Simulation summary

Ir$_5$Ge in C2/m | DFT (r2SCAN) | shear modulus G 94 GPa | elastic modulus (E) 257 GPa
Al$_2$Sr$_3$Ge$_3$O$_{12}$(110) surface in Ia$\bar{3}$d | DFT (r2SCAN) | valence band maximum below the vacuum level 5.5 eV